Calculated properties

delafossite palladium cobalt oxide was studied in PBE+U, where its density of states within about 0.2 eV of the Fermi level equals 0.943 states/eV per atom and its mean Fermi velocity equals 2.025 10⁵ m/s.
Within PET-MAD-S 1.6+D3(BJ) (machine-learned potential), Ga1 In3 N6 Sc2 (Cm, No. 8) is found to have a formation energy of -0.77 eV/atom.
Se5 V2 (I4/mmm, No. 139) (at 6 GPa) was studied in PBEsol, where its density equals 5.135 g/cm³, its mean distance to the nearest neighbour equals 2.273 Å, its shortest distance from Se to its first shell of neighbours equals 2.169 Å, its longest distance from Se to its first shell of neighbours equals 2.351 Å and its change in volume equals -31.39 %.
Within PET-OMAD-S (machine-learned potential), Cd3BeS3Se (R3m) (remark: without LO-TO splitting) is found to have a highest zone-center phonon of 474 cm-1.
Within PBE, Co1 Fe3 Ni4 Pt4 (Pmm2, No. 25) is found to have a formation energy of -0.15 eV/atom.
titanium orthosilicate (TiSiO4) (Pnc2, No. 30) (biaxially strained by -2% in the (001) plane) was studied in rigid-ion Morse (force field) (remark: doubtful: it relaxed to a cell whose proportions differ from the given one's by over 8%), where its energy relative to the unstrained cell equals 12.14 meV/atom and its mean in-plane stress, positive in tension equals -9.989 GPa.
zirconium(IV) oxide (ZrO2) (C2/m, No. 12) (cell parameters taken from TiO2) was studied in LDA (remark: doubtful: a control may not isolate what it is meant to, or may not be quite as described), where its calculated band gap equals 3.90 eV. Experimentally, unstrained ZrO2 (phase not stated) has a band gap of 5.8 eV.
C1 Ca1 Fe1 O2 (P4/mmm, No. 123) was studied in SevenNet-0 (machine-learned potential), where its elastic constant C44 equals 35.61 GPa.
Within r²SCAN, Zr5Al2C3 (R-3m) is found to have a density of states within about 0.2 eV of the Fermi level of 0.271 states/eV per atom.
Within PBEsol, ordered In0.5Ga0.25Al0.25N (Pm, No. 6) ([001] axis strained uniaxially by +2%) is found to have a volume of 13.3 Å³/atom.
Within r²SCAN, CaF2-type nickel disilicide is found to have a lowest optical phonon at the zone centre (negative if imaginary) of 318.0 cm⁻¹.
Co9S8 (Fm-3m) (+2.25% biaxial strain in the (001) plane, other dimensions held) was studied in PBE, where its density of states within about 0.4 eV of the Fermi level equals 0.518 states/eV per atom and its mean in-plane stress, positive in tension equals 5.894 GPa.